Computed values

- WBaO4 (#14), (010) facet, a half-occupied layer of O termination above a half-occupied layer of O, O, O, BaW, a half-occupied layer of O and O, from the bulk band edges: r2SCAN meta-GGA ionization potential (IP) 6.8 eV
- Sc5SeS5 (#12), (001) facet, Sc termination above S: r2SCAN meta-GGA electron work function 2.6 eV
- rock-salt LaP (Fm-3m), (111) surface, ending in half a plane of P over La: r²SCAN+rVV10 surface energy γ 1.7 J/m²
- CrMgO4 (#63), Cr(Mg): r²SCAN with HSE06 band edges (2+/1+) double donor level above the valence band 0.55 eV, (2+/1+) double donor level below the conduction band 3.24 eV, (1+/0) donor level above the valence band 2.92 eV, (1+/0) donor level below the conduction band 0.87 eV
- V8MgO20 (#6): HSE06 hybrid DFT theoretical band gap of the monolayer 1.34 eV
- Sc0.75In0.25NbO4 (P2/c), random alloy: HSE06 hybrid DFT theoretical band gap with SOC 5.11 eV
- La4Zr3O12 (P1), O vacancy, site 1a at 0.66 0.49 0.18: DD-RSH-CAM (1-/2-) double acceptor level above the valence band 6.22 eV, (1-/2-) double acceptor level below the conduction band 0.35 eV
- InSbS3 (#62), Sb(In), Δμ at the growth limit of lowest defect ΔH_f: r²SCAN+rVV10 with HSE06 band edges (remark: further charges may be stable) energy of formation for net charge +2 with the electron chemical potential at the VBM -1.65 eV, energy of formation for net charge +1 with the electron chemical potential at the VBM -0.70 eV, energy of formation for net charge 0 with the electron chemical potential at the VBM 0.25 eV